TiSb2S5 (C2/m)
functional: vdW-DF-cx
magnetic moment per atom: 0.00 Bohr magnetons per atom